Simulation summary

Q: What does r²SCAN+rVV10 give for beryllium-substituted bulk GaN in the graphite-like hexagonal phase (sheets held planar, 6.25% of cations substituted, compensated by removing 2.08% of the nitrogen) (stress-free, one quasi-random Ga45Be3N47 cell)?
A: The mean Bader charge on Ga atoms is 1.69 e, the mean Bader charge on Be atoms is 1.74 e and the mean Bader charge on N atoms is -1.73 e.

Q: What does r²SCAN+rVV10 give for wurtzite-type GaN with indium substituted on 8.33% of the cation sites ((0001) film at 0% biaxial strain, one quasi-random Ga44In4N48 cell)?
A: The mean Bader charge on Ga atoms is 1.66 e, the mean Bader charge on In atoms is 1.58 e and the mean Bader charge on N atoms is -1.66 e.

Task: estimate the r²SCAN+rVV10 result for cubic zinc-blende GaN with 12.5% of the cations substituted by Mg and 12.5% by Zr (stress-free, one quasi-random Ga36Mg6Zr6N48 cell).
Answer: mean Bader charge on Ga atoms 1.63 e, mean Bader charge on Zr atoms 2.27 e, mean Bader charge on Mg atoms 1.69 e and mean Bader charge on N atoms -1.72 e

Q: What does r²SCAN+rVV10 give for layered hexagonal (held flat) GaN with Mg on 25% of the cation sites and Si on 25% of the cation sites (stress-free, one quasi-random Ga24Mg12Si12N48 cell)?
A: The mean Bader charge on Ga atoms is 1.70 e, the mean Bader charge on Mg atoms is 1.71 e, the mean Bader charge on Si atoms is 3.11 e and the mean Bader charge on N atoms is -2.06 e.

Task: estimate the r²SCAN+rVV10 result for Ga/F co-substituted polar orthorhombic ZrO<sub>2</sub>, Ga at 3.12% of the cation sublattice and F at 1.56% of the anion sublattice (stress-free, one quasi-random Zr31GaO63F cell).
Answer: mean Bader charge on Ga atoms 2.01 e, mean Bader charge on Zr atoms 2.69 e, mean Bader charge on O atoms -1.34 e and mean Bader charge on F atoms -0.80 e

Q: What does r²SCAN+rVV10 give for zincblende Ga<sub>0.75</sub>Sc<sub>0.25</sub>N with 2.08% In cation substitution (stress-free, one quasi-random Ga35Sc12InN48 cell)?
A: The mean Bader charge on Ga atoms is 1.63 e, the mean Bader charge on Sc atoms is 1.88 e, the mean Bader charge on In atoms is 1.50 e and the mean Bader charge on N atoms is -1.69 e.

Q: What does r²SCAN+rVV10 give for antipolar orthorhombic (Pbca) Hf0.5Zr0.5O2 with Ga on 6.25% of the cation sites and compensating vacancies on 1.56% of the O sites (clamped to the polar phase's (001) plane at -3% biaxial strain, in its own lowest orientation, one quasi-random Hf15Zr15Ga2O63 cell)?
A: The mean Bader charge on Ga atoms is 2.01 e, the mean Bader charge on Hf atoms is 2.72 e, the mean Bader charge on Zr atoms is 2.68 e and the mean Bader charge on O atoms is -1.35 e.

Task: estimate the r²SCAN+rVV10 result for zinc blende GaN with Er on 33.3% of the cation sites (stress-free, one quasi-random Ga32Er16N48 cell).
Answer: mean Bader charge on Ga atoms 1.60 e, mean Bader charge on Er atoms 1.89 e and mean Bader charge on N atoms -1.70 e